## SiH3* → SiH2* + H* on Ir(111)
harmonic transition-state theory on optB88-vdW//rev-vdW-DF2 results
remark: the same calculation in rev-vdW-DF2 missed its lab check on barriers; no saddle was found on the path
log10 of the forward rate constant in s⁻¹ at 200 °C: 13.0
log10 of the forward rate constant in s⁻¹ at 300 °C: 13.1
log10 of the forward rate constant in s⁻¹ at 400 °C: 13.1
log10 of the site-normalized backward rate constant in s⁻¹ at unit coverages, 300 °C: 5.3

## chain-C6(ad) → CCCCC(ad) + C(ad) on molybdenum (321), chain-C6: a chain of bare carbon atoms
harmonic transition-state theory on optB88-vdW//rev-vdW-DF2 results
remark: the same calculation in rev-vdW-DF2 missed its lab check on barriers
log10 of the forward rate constant in s⁻¹ at 200 °C: 1.4
log10 of the forward rate constant in s⁻¹ at 300 °C: 3.4
log10 of the forward rate constant in s⁻¹ at 400 °C: 4.8
log10 of the site-normalized backward rate constant in s⁻¹ at unit coverages, 300 °C: 0.5

## the reaction Rh(acac)(CO)2* → Rh(acac)(CO)* + CO* on Rh(111) precovered with 10.2 H per nm², 1.57 nm² cell, acac: acetylacetonate
harmonic transition-state theory on rev-vdW-DF2 results
remark: this method missed its lab check on clean surfaces' barriers; may be too fast, as any rise to the separated fragments isn't counted
log10 of the forward rate constant in s⁻¹ at 200 °C: 10.1
log10 of the forward rate constant in s⁻¹ at 300 °C: 10.6
log10 of the forward rate constant in s⁻¹ at 400 °C: 11.0
log10 of the reactive sticking coefficient at 300 °C, neglecting site blocking by the layer: 0.0

## reaction Ru(Me-amd)(CO)* → Ru(CO)* + Me-amd* on Ru(0001) precovered with 9.8 O per nm², 1.02 nm² cell, Me-amd: N,N'-dimethylacetamidinate
harmonic transition-state theory on RPBE//rev-vdW-DF2 results
remark: DFT didn't follow the whole path
log10 of the forward rate constant in s⁻¹ at 200 °C: -12.3
log10 of the forward rate constant in s⁻¹ at 300 °C: -8.3
log10 of the forward rate constant in s⁻¹ at 400 °C: -5.5
log10 of the site-normalized backward rate constant in s⁻¹ at unit coverages, 300 °C: 0.8

## elementary step AlBr3* → AlBr2* + Br* on the Al-terminated (110) surface of γ-TiAl
harmonic transition-state theory on RPBE//rev-vdW-DF2 results
log10 of the forward rate constant in s⁻¹ at 200 °C: 11.6
log10 of the forward rate constant in s⁻¹ at 300 °C: 11.8
log10 of the forward rate constant in s⁻¹ at 400 °C: 11.9
log10 of the site-normalized backward rate constant in s⁻¹ at unit coverages, 300 °C: 11.2
log10 of the reactive uptake coefficient per gas-surface collision at T = 300 °C: 0.0

## CNH* → NH* + C* on Si-terminated NbSi2(10-12)
harmonic transition-state theory on rev-vdW-DF2 results
remark: this method missed its lab check on barriers
log10 of the forward rate constant in s⁻¹ at 200 °C: 0.2
log10 of the forward rate constant in s⁻¹ at 300 °C: 2.6
log10 of the forward rate constant in s⁻¹ at 400 °C: 4.2

## elementary step cyclo[C(CH2CH3)(SiI)CHCHCHCH]* → cyclo[C(CH2CH3)(Si)CHCHCHCH]* + I* on the Ni/Si-terminated NiSi(111) surface
harmonic transition-state theory on rev-vdW-DF2 results
remark: this method missed its lab check on barriers; the saddle has no imaginary mode on a rigid slab; the surface itself rearranges; the barrier may be too low, as DFT didn't follow the whole path
log10 of the forward rate constant in s⁻¹ at 200 °C: 9.6
log10 of the forward rate constant in s⁻¹ at 300 °C: 10.2
log10 of the forward rate constant in s⁻¹ at 400 °C: 10.7
log10 of the site-normalized backward rate constant in s⁻¹ at unit coverages, 300 °C: 4.6

## H loss from AlH(N(CH3)3)* to form Al(N(CH3)3)* + H* on RhAl(110) (Al/Rh-terminated)
harmonic transition-state theory on r²SCAN+rVV10//rev-vdW-DF2 results
remark: the same calculation in rev-vdW-DF2 missed its lab check on barriers
log10 of the forward rate constant in s⁻¹ at 200 °C: 13.0
log10 of the forward rate constant in s⁻¹ at 300 °C: 13.1
log10 of the forward rate constant in s⁻¹ at 400 °C: 13.1
log10 of the site-normalized backward rate constant in s⁻¹ at unit coverages, 300 °C: 11.1

## reaction cyclo[CCHCHCHCHCH]* → CHCHCHCHCHC* on Si-terminated tetragonal MoSi2(112)
harmonic transition-state theory on rev-vdW-DF2 results
remark: this method missed its lab check on barriers; the surface itself rearranges; a much lower path may exist
log10 of the forward rate constant in s⁻¹ at 200 °C: -11.4
log10 of the forward rate constant in s⁻¹ at 300 °C: -7.3
log10 of the forward rate constant in s⁻¹ at 400 °C: -4.4
log10 k_r (s⁻¹) for the reverse reaction at 300 °C: -0.6